r2SCAN meta-GGA gives Ba₃Pt₂Sn₄ [C2/m, no. 12] a states at Fermi level with spin-orbit coupling of 0.48 per eV per atom.